DFT (r2SCAN) run on Mo2IrB2 in Immm finished: worst-axis ρ0λ = 14.3 ×10⁻¹⁶ Ω m²
DFT (r2SCAN) run on Eu6IO12 in R-3 finished: worst-axis ρ0λ = 187 ×10⁻¹⁶ Ω m², spin polarization of the current = 100 %
DFT (r2SCAN) run on AuBa2Mg in P4/mmm finished: worst-axis ρ0λ = 15.3 ×10⁻¹⁶ Ω m²
DFT (r2SCAN) run on Be12Nb in I4/mmm finished: worst-axis ρ0λ = 20.7 ×10⁻¹⁶ Ω m²